First-principles data

a-InGaZnO4 at a low density of 4.75 g/cm³, Zn atom (bonded to 4 O; 3.02 Å from the defect) at an O vacancy holding two H (charge 0; as two H on metals; the missing O was bonded to 2 In and 1 Ga; nearest metals Ga at 1.7 Å, In at 2.0 Å, In at 2.4 Å, Ga at 3.3 Å and Zn at 3.8 Å) | LAK on r2SCAN geometries (remark: such values missed their lab check; a learned potential made the glass) | ⁶⁷Zn NQCC (C_Q) 31.4 MHz